Formula	Case	Theory	Remark	log10 uptake rate on Cu(111) minus log10 uptake rate on SiO₂ at 150 °C	log10 uptake rate on Cu(111) minus log10 uptake rate on SiO₂ at 250 °C
bare Cu(111) versus amorphous SiO2 with 4.1 OH per nm²	initial uptake of (cyclopentadienyl)trimethoxohafnium with no inhibitor, precursor at 10 Pa	transition-state theory on rev-vdW-DF2//r2SCAN+rVV10 (no better than guessing on published processes)	this method missed its lab check on sticking probabilities; first steps on ideal surfaces, not a film's selectivity; one patch of a glass that a learned potential made; the slab has a lower form; this approach missed its lab check on selectivity	-7.6	-7.4